## ceria (CeO2) in Fm-3m
r²SCAN0 results
formation energy per atom: -3.65 eV atom⁻¹
observed: formation enthalpy = -258.8 kcal/mol (cerianite)

## brownmillerite-type Ca<sub>2</sub>Fe<sub>2</sub>O<sub>5</sub>
B3LYP results
incompressibility: 130 GPa

## hexagonal close-packed Os
SCAN results
longitudinal velocity of sound: 6.13 km/s
transverse acoustic velocity: 3.61 km/s
Debye temperature θ<sub>D</sub>: 498 K
observed: longitudinal speed of sound = 5750 m/s (polycrystal, 293 K), transverse speed of sound = 3340 m/s, or 3.34 km/s (hcp), Debye temperature = 500 K (low-temperature value)

## rhombohedral Bi<sub>2</sub>Te<sub>3</sub> in R-3m
r²SCAN results
lattice constant a: 4.417 Å
cell length c: 32.441 Å
observed: a = 4.383, c = 30.487 Å (293 K, maximum-melting composition, slightly Bi-rich)